DFT-PBEsol gives Ga_Ti in C54 titanium disilicide (remark: not checked against measurements) a formation energy change ΔE_form for a -1.5% hydrostatic change in cell volume of 40 meV, a formation energy change ΔE_form for a +1.5% hydrostatic change in cell volume of -43 meV, a ΔEf at -2% biaxial strain in the (001) plane of -50 meV, a ΔEf at +2% biaxial strain in the (001) plane of -58 meV, a formation energy change ΔE_form (uniaxial stress ∥ [100], -1% strain) of -28 meV and a formation energy change ΔE_form (uniaxial stress ∥ [100], +1% strain) of 16 meV.
DFT-HSE06 gives Oᵢ in tetragonal rutile tin dioxide (lowest-energy configuration for each charge state) (remark: the supercell may bias an open shell's anisotropy; not checked against measurements) a change in charged-state formation energy at EF = VBM, q = +1, hydrostatic ΔV/V = -1.5% of 171 meV, a change in charged-state formation energy at EF = VBM, q = +1, hydrostatic ΔV/V = +1.5% of -173 meV, a change in defect formation energy at -2% biaxial strain in the (001) plane for charge state +1, with the Fermi level at the VBM of 242 meV, a change in defect formation energy at +2% biaxial strain in the (001) plane for charge state +1, with the Fermi level at the VBM of -258 meV, a change in defect formation energy at -1% strain under uniaxial stress along [100] for charge state +1, most favorable orientation, Fermi level at the VBM of 20 meV and a change in defect formation energy at +1% strain under uniaxial stress along [100] for charge state +1, most favorable orientation, Fermi level at the VBM of -33 meV.
DFT-HSE06 predicts that interstitial Au in alpha-quartz SiO2 in P3221 (in its lowest form at each charge) (remark: a doubtful state; not checked against measurements) has a change in charged-state formation energy at EF = VBM, q = -1, hydrostatic ΔV/V = -1.5% of 155 meV, a change in charged-state formation energy at EF = VBM, q = -1, hydrostatic ΔV/V = +1.5% of -156 meV, a change in defect formation energy at -2% biaxial strain in the (001) plane for charge state -1, with the Fermi level at the VBM of 501 meV, a change in defect formation energy at -1% strain under uniaxial stress along [100] for charge state -1, most favorable orientation, Fermi level at the VBM of 114 meV and a change in defect formation energy at +1% strain under uniaxial stress along [100] for charge state -1, most favorable orientation, Fermi level at the VBM of -149 meV.
DFT-HSE06 gives V_O in monoclinic hafnium oxide (lowest-energy configuration for each charge state) (remark: not checked against measurements) a change in charged-state formation energy at EF = VBM, q = +2, hydrostatic ΔV/V = -1.5% of -2 meV, a change in charged-state formation energy at EF = VBM, q = +2, hydrostatic ΔV/V = +1.5% of -26 meV, a change in defect formation energy at -2% biaxial strain in the (001) plane for charge state +2, with the Fermi level at the VBM of -178 meV, a change in defect formation energy at +2% biaxial strain in the (001) plane for charge state +2, with the Fermi level at the VBM of -1 meV, a formation energy relative to the unstrained crystal at -1% strain under [100] uniaxial stress, charge +2, Fermi energy at the valence band edge of -47 meV and a formation energy relative to the unstrained crystal at +1% strain under [100] uniaxial stress, charge +2, Fermi energy at the valence band edge of 39 meV.
DFT-PBEsol gives Zr_Cu in copper (Cu) (remark: this method missed its lab check) a formation energy change ΔE_form for a -1.5% hydrostatic change in cell volume of 180 meV, a formation energy change ΔE_form for a +1.5% hydrostatic change in cell volume of -172 meV, a ΔEf at -2% biaxial strain in the (111) plane of 300 meV, a ΔEf at +2% biaxial strain in the (111) plane of -299 meV, a formation energy change ΔE_form (uniaxial stress ∥ [100], -1% strain) of 17 meV and a formation energy change ΔE_form (uniaxial stress ∥ [100], +1% strain) of -24 meV.
DFT-PBEsol predicts that Ir_Mo in C11b molybdenum disilicide (remark: not checked against measurements) has a formation energy change ΔE_form for a -1.5% hydrostatic change in cell volume of -9 meV, a formation energy change ΔE_form for a +1.5% hydrostatic change in cell volume of 7 meV, a ΔEf at -2% biaxial strain in the (001) plane of 46 meV, a ΔEf at +2% biaxial strain in the (001) plane of -100 meV, a formation energy change ΔE_form (uniaxial stress ∥ [100], -1% strain) of -5 meV and a formation energy change ΔE_form (uniaxial stress ∥ [100], +1% strain) of -33 meV.
DFT-HSE06 predicts that the (B_Si + Cᵢ) complex in silicon (Si) (lowest-energy configuration for each charge state) has a change in charged-state formation energy at EF = VBM, q = +1, hydrostatic ΔV/V = -1.5% of -36 meV, a change in charged-state formation energy at EF = VBM, q = +1, hydrostatic ΔV/V = +1.5% of 34 meV, a change in defect formation energy at -1% strain under uniaxial stress along [110] for charge state +1, most favorable orientation, Fermi level at the VBM of 1 meV and a change in defect formation energy at +1% strain under uniaxial stress along [110] for charge state +1, most favorable orientation, Fermi level at the VBM of -9 meV.
DFT-HSE06 predicts that the (F_O + V_O) complex in argutite (germanium dioxide) (lowest-energy configuration for each charge state) (remark: the supercell may bias an open shell's anisotropy; not checked against measurements) has a ΔE^f (q = 0, hydrostatic, ΔV/V0 = -1.5%) of 216 meV, a ΔE^f (q = 0, hydrostatic, ΔV/V0 = +1.5%) of -232 meV, an E_form(ε_biax = -2%) − E_form(ε_biax = 0), (001) plane, q = 0 of 502 meV, an E_form(ε_biax = +2%) − E_form(ε_biax = 0), (001) plane, q = 0 of -590 meV, a formation energy at -1% strain under [100] uniaxial stress relative to the unstrained crystal, charge state 0, energetically most favourable orientation of 72 meV and a formation energy at +1% strain under [100] uniaxial stress relative to the unstrained crystal, charge state 0, energetically most favourable orientation of -82 meV.
DFT-HSE06 gives the (P_Si + Fᵢ) complex in zinc-blende Si₀.₅Ge₀.₅ in F-43m, #216 (alloy with ordered site occupancies, energetically preferred defect structure taken separately for each charge) (remark: not checked against measurements) a ΔE^f (q = 0, hydrostatic, ΔV/V0 = -1.5%) of 35 meV, a ΔE^f (q = 0, hydrostatic, ΔV/V0 = +1.5%) of -35 meV, a change in defect formation energy at -2% biaxial strain in the (001) plane, most favorable orientation, charge state 0 of 58 meV, a change in defect formation energy at +2% biaxial strain in the (001) plane, most favorable orientation, charge state 0 of -63 meV, a formation energy at -1% strain under [110] uniaxial stress relative to the unstrained crystal, charge state 0, energetically most favourable orientation of 3 meV and a formation energy at +1% strain under [110] uniaxial stress relative to the unstrained crystal, charge state 0, energetically most favourable orientation of -27 meV.
DFT-HSE06 predicts that Co_Si in 3C-silicon carbide in F-43m, #216 (lowest-energy configuration for each charge state) (remark: not checked against measurements) has a ΔE^f (q = 0, hydrostatic, ΔV/V0 = -1.5%) of 25 meV, a ΔE^f (q = 0, hydrostatic, ΔV/V0 = +1.5%) of -28 meV, a change in defect formation energy at -2% biaxial strain in the (001) plane, most favorable orientation, charge state 0 of -161 meV, a change in defect formation energy at +2% biaxial strain in the (001) plane, most favorable orientation, charge state 0 of -150 meV and a formation energy at -1% strain under [110] uniaxial stress relative to the unstrained crystal, charge state 0, energetically most favourable orientation of -39 meV.
DFT-PBEsol predicts that Pd_Ta in theta-tantalum nitride in P-6m2, #187 (remark: a doubtful electronic state; not checked against measurements) has a formation energy change ΔE_form for a -1.5% hydrostatic change in cell volume of 29 meV, a formation energy change ΔE_form for a +1.5% hydrostatic change in cell volume of -35 meV, a ΔEf at -2% biaxial strain in the (001) plane of 188 meV, a ΔEf at +2% biaxial strain in the (001) plane of -262 meV, a formation energy change ΔE_form (uniaxial stress ∥ [100], -1% strain) of 41 meV and a formation energy change ΔE_form (uniaxial stress ∥ [100], +1% strain) of -38 meV.
DFT-HSE06 predicts that W_Ga in CuAu-I ordered In₀.₅Ga₀.₅As (alloy with ordered site occupancies, energetically preferred defect structure taken separately for each charge) (remark: not checked against measurements) has a change in charged-state formation energy at EF = VBM, q = +1, hydrostatic ΔV/V = -1.5% of 27 meV, a change in charged-state formation energy at EF = VBM, q = +1, hydrostatic ΔV/V = +1.5% of -25 meV, a change in defect formation energy at -2% biaxial strain in the (001) plane for charge state +1, with the Fermi level at the VBM of 120 meV, a change in defect formation energy at +2% biaxial strain in the (001) plane for charge state +1, with the Fermi level at the VBM of -77 meV, an E_form(ε = -1%) − E_form(ε = 0), uniaxial σ ∥ [100] in tetragonal indexing, q = +1, EF = EV of 67 meV and an E_form(ε = +1%) − E_form(ε = 0), uniaxial σ ∥ [100] in tetragonal indexing, q = +1, EF = EV of 6 meV.